DFT results

CsScSiS4 in P21/m by r2SCAN+rVV10 => valence-band separation E<sub>v1</sub> − E<sub>v2</sub> 0.34 eV
Ca<sub>2</sub>MgWO<sub>6</sub> (calcium magnesium tungstate) in C2/m by r2SCAN => valence-band separation E<sub>v1</sub> − E<sub>v2</sub> 0.09 eV